Calculated properties

Q: What does r2SCAN+rVV10 give for t-ZrO$_{2}$:Al (P42/nmc) with 12.5% Al on the cation sublattice and 3.12% charge-compensating V_O on the O sublattice (fully relaxed, single Zr$_{28}$Al$_{4}$O$_{62}$ SQS) (remark: this method missed its lab check; the tetragonal cell is distorted, and is tetragonal only on average)?
A: The mean static k value at fixed strain is 26.5, the smallest principal value of ε$_{r}$^S (static) is 22.1, the middle eigenvalue of the static dielectric tensor at fixed strain is 27.5 and the maximum principal static dielectric constant, strain-clamped is 30.0.